Task: estimate the rev-vdW-DF2 result for the reaction MoO2Br2* + SiH3* → MoO2Br* + SiH3Br* on Si-terminated Mo3Si(110) (remark: close to its periodic image, so may depend on the cell's size; a lower path, on which other bonds change too, may exist).
Answer: transition-state Mo–Br bond length for the bond being broken 4.72 Å, TS Br···Si distance (bond formation) 2.93 Å, TS imaginary mode frequency with a frozen slab (absolute value) 42 cm-1, net QTAIM charge on the adsorbate in the transition state -3.02 e and ΔE_ZPE‡ for the forward reaction -0.01 eV

Q: What does rev-vdW-DF2 give for the elementary step Mo(NH)Br* → Mo(NH)* + Br* on β-Mo2N(001) (Mo/N termination) (remark: the saddle has no imaginary mode on a rigid slab; the program warned about an electronic state)?
A: The transition-state Mo–Br bond length for the bond being broken is 3.71 Å, the net QTAIM charge on the adsorbate in the transition state is -0.83 e and the ΔE_ZPE‡ for the forward reaction is -0.03 eV.

Task: estimate the rev-vdW-DF2 result for the loss of one Br atom from adsorbed MoO2Br2 to the Mo(110) surface, leaving MoO2Br* and Br*, at a hydrogen precoverage of 10.7 atoms per nm² (periodic surface cell of 1.12 square nanometres) (remark: the layer rearranges into a higher form than its reference, and a lower one may exist).
Answer: transition-state Mo–Br bond length for the bond being broken 3.35 Å, TS imaginary mode frequency with a frozen slab (absolute value) 54 cm-1, net QTAIM charge on the adsorbate in the transition state -1.75 e and ΔE_ZPE‡ for the forward reaction -0.01 eV

Q: What does rev-vdW-DF2 give for MoOBr2* → MoOBr* + Br* on the Si-terminated (10-11) surface of hexagonal MoSi2?
A: The transition-state Mo–Br bond length for the bond being broken is 3.27 Å, the TS imaginary mode frequency with a frozen slab (absolute value) is 70 cm-1, the net QTAIM charge on the adsorbate in the transition state is -1.69 e and the ΔE_ZPE‡ for the forward reaction is -0.01 eV.